Q: What does r²SCAN+rVV10 give for AuSn$_{2}$GeTe$_{4}$ in P2/m?
A: The DOS at E$_{F}$ is 0.27 per eV per atom.

Task: estimate the r²SCAN result for SrC2O4·H2O in P-1.
Answer: strontium electric field gradient (V$_{zz}$) 4.65 ×10²¹ V/m², asymmetry parameter η of the Sr EFG tensor 0.41, absolute value of eQV_zz/h at the strontium nucleus 34.3 MHz and highest zero-field quadrupole resonance frequency of the Sr nuclei 5.64 MHz

Task: estimate the r²SCAN result for NaHI$_{2}$O$_{6}$ in C2/c.
Answer: E$_{f}$ -0.6 eV/atom

Task: estimate the r²SCAN+U result for Ag2BiCuF8 in P-1.
Answer: volume 14 Å3/atom